First-principles data

Cu4TiS4 (#121) by r2SCAN meta-GGA => magnetic moment per atom 0.00 Bohr magnetons per atom